First-principles data

| compound | case | theory | remark | result |
|---|---|---|---|---|
| CH3CH(CH3)NH_ads → CH3CH(CH3)N_ads + H_ads on silicon-terminated CoSi2(111) | - | r2SCAN+rVV10//rev-vdW-DF2 | the same calculation in rev-vdW-DF2 missed its lab check | barrier height from the adsorbed reactant to the transition state 1.59 eV |
| elementary step CHC* + * → CH* + C* on Mo(111) | - | optB88-vdW//rev-vdW-DF2 | the same calculation in rev-vdW-DF2 missed its lab check | barrier height from the adsorbed reactant to the transition state 1.25 eV |
| CH3CCHC(CH3)O(ads) → CH3CCHCCH3(ads) + O(ads) on NiAl(110) with mixed Al/Ni termination | - | RPBE//rev-vdW-DF2 | - | barrier height from the adsorbed reactant to the transition state 0.41 eV |
| the reaction Mo((CH3)3CN)(NH2)* → Mo((CH3)3CNH)(NH)* on Mo/N-terminated β-Mo2N(001) | - | optB88-vdW//rev-vdW-DF2 | the same calculation in rev-vdW-DF2 missed its lab check; the program warned about an electronic state; a much lower path may exist | barrier height from the adsorbed reactant to the transition state 2.66 eV |
| elementary step SiHBr2* + * → SiBr2* + H* on C54-TiSi2(111) with Si termination | - | r2SCAN+rVV10//rev-vdW-DF2 | the same calculation in rev-vdW-DF2 missed its lab check | barrier height from the adsorbed reactant to the transition state 0.25 eV |
| reaction Ir(Me-amd)(CO)2* → Ir(Me-amd)(CO)* + CO* on Ir(111) | Me-amd: N,N'-dimethylacetamidinate | r2SCAN+rVV10//rev-vdW-DF2 | the same calculation in rev-vdW-DF2 missed its lab check; the top lies below the separated reactants or products | barrier height from the adsorbed reactant to the transition state -0.04 eV; TS energy vs. gas-phase reactant -4.00 eV |
| the reaction CCCCC* → CCCC* + C* on Ni-terminated δ-Ni2Si(100) (axes b < a < c) | - | rev-vdW-DF2 | this method missed its lab check | barrier height from the adsorbed reactant to the transition state 1.35 eV |
| HCOOH* → HCO* + OH* on Rh(111) precovered with 6.0 Cl atoms/nm² | 1.01 nm² cell | RPBE//rev-vdW-DF2 | the barrier may be too high, as the path starts above the reactants' lowest state; the reactant is unbound in this method, so this means little | barrier height from the adsorbed reactant to the transition state 1.41 eV |
| reaction RuO(cod)* → RuO* + cod* on Ru(0001) | cod: 1,5-cyclooctadiene | r2SCAN+rVV10//rev-vdW-DF2 | the same calculation in rev-vdW-DF2 missed its lab check; the saddle has no imaginary mode on a rigid slab; DFT didn't follow the whole path | barrier height from the adsorbed reactant to the transition state 1.42 eV |
| dissociation of adsorbed SiH2I2 into adsorbed SiHI2 and adsorbed H on the Ru/Si-terminated (110) surface of CsCl-type RuSi | - | r2SCAN+rVV10//rev-vdW-DF2 | the same calculation in rev-vdW-DF2 missed its lab check; the barrier may be too low, as DFT didn't follow the whole path; it probably has a faster way to split; the saddle is mainly another motion than the bond's breaking | barrier height from the adsorbed reactant to the transition state 0.28 eV; TS energy vs. gas-phase reactant -1.81 eV |
| CHNH2_ads → CHNH_ads + H_ads on silicon-terminated Mo3Si(110) | - | rev-vdW-DF2 | this method missed its lab check | barrier height from the adsorbed reactant to the transition state 1.18 eV |
| MoO2Cl(ads) → MoO2(ads) + Cl(ads) on tetragonal MoSi2(110) (Mo/Si termination) | - | RPBE//rev-vdW-DF2 | the barrier may be too low, as DFT didn't follow the whole path; the saddle is mainly another motion than the bond's breaking | barrier height from the adsorbed reactant to the transition state 0.87 eV |
| CH3C(CH3)O* → CH3CCH3* + O* on W(110) | - | r2SCAN+rVV10//rev-vdW-DF2 | the same calculation in rev-vdW-DF2 missed its lab check | barrier height from the adsorbed reactant to the transition state 0.21 eV; TS energy vs. gas-phase reactant -2.04 eV |
| the reaction Si2* → 2 Si* on Si-terminated NbSi2(10-12) | - | r2SCAN+rVV10//rev-vdW-DF2 | the same calculation in rev-vdW-DF2 missed its lab check; the saddle has no imaginary mode on a rigid slab | barrier height from the adsorbed reactant to the transition state 0.65 eV |
| the reaction HMe-amd* → Me-amd* + H* on Al-terminated RuAl(100) | HMe-amd: N,N'-dimethylacetamidine, Me-amd: N,N'-dimethylacetamidinate | optB88-vdW//rev-vdW-DF2 | the same calculation in rev-vdW-DF2 missed its lab check | barrier height from the adsorbed reactant to the transition state 0.99 eV; TS energy vs. gas-phase reactant -1.11 eV |
| the reaction Ta(NH)I4* → TaI4* + NH* on N-terminated ε-TaN(10-11) | - | r2SCAN+rVV10//rev-vdW-DF2 | the same calculation in rev-vdW-DF2 missed its lab check | barrier height from the adsorbed reactant to the transition state 1.23 eV |
| surface reaction Ti(C2H5)Cl3_ads → TiCl3_ads + C2H5_ads on Al3Ti(110), Al termination | - | r2SCAN+rVV10//rev-vdW-DF2 | the same calculation in rev-vdW-DF2 missed its lab check | barrier height from the adsorbed reactant to the transition state 0.60 eV |
| reaction Ti(N(CH3)2)Cp(NH)* → Ti(N(CH3)2)(Cp)* + NH* on N/Ti-terminated TiN(100) | - | optB88-vdW//rev-vdW-DF2 | the same calculation in rev-vdW-DF2 missed its lab check | barrier height from the adsorbed reactant to the transition state 2.42 eV |
| ScCl3(ad) → ScCl2(ad) + Cl(ad) on Al/Sc-terminated Al3Sc(111) precovered with 10.3 × 10¹⁴ Sc atoms/cm² | 1.16 nm² cell | r2SCAN+rVV10//rev-vdW-DF2 | the same calculation in rev-vdW-DF2 missed its lab check on clean surfaces' barriers; may include the slab's own magnetism; it may split as it lands | barrier height from the adsorbed reactant to the transition state 0.40 eV |
| the reaction SiH3Cl* → SiH2Cl* + H* on Si-terminated TaSi2(10-12) | - | rev-vdW-DF2 | this method missed its lab check; it probably has a faster way to split | barrier height from the adsorbed reactant to the transition state 0.04 eV; TS energy vs. gas-phase reactant -0.92 eV |
| AlCl2F(ads) → AlCl2(ads) + F(ads) on RhAl(110) with mixed Al/Rh termination | - | rev-vdW-DF2 | this method missed its lab check | barrier height from the adsorbed reactant to the transition state 0.76 eV; TS energy vs. gas-phase reactant -1.29 eV |
| the reaction CH3NC(CH3)NCH2* → CH3CNCH2* + CH3N* on Ni/Si-terminated NiSi(111) | - | optB88-vdW//rev-vdW-DF2 | the same calculation in rev-vdW-DF2 missed its lab check; the surface itself rearranges | barrier height from the adsorbed reactant to the transition state 1.16 eV; TS energy vs. gas-phase reactant -2.12 eV |
| the reaction CH3N(CH3)CH2CHN(CH3)CH3* → CH3N(CH3)CH2CN(CH3)CH3* + H* on Co(0001) | - | optB88-vdW//rev-vdW-DF2 | the same calculation in rev-vdW-DF2 missed its lab check | barrier height from the adsorbed reactant to the transition state 0.48 eV |
| Si2H6(ads) → SiH3SiH2(ads) + H(ads) on Si-terminated PtSi(011) (axes b < a < c) | - | r2SCAN+rVV10//rev-vdW-DF2 | the same calculation in rev-vdW-DF2 missed its lab check | barrier height from the adsorbed reactant to the transition state 0.18 eV; TS energy vs. gas-phase reactant -0.19 eV |
| elementary step C2H2_ad → 2 CH_ad on Si-terminated NiSi2(111) | - | optB88-vdW//rev-vdW-DF2 | the same calculation in rev-vdW-DF2 missed its lab check; a much lower path may exist | barrier height from the adsorbed reactant to the transition state 2.05 eV; TS energy vs. gas-phase reactant 0.19 eV |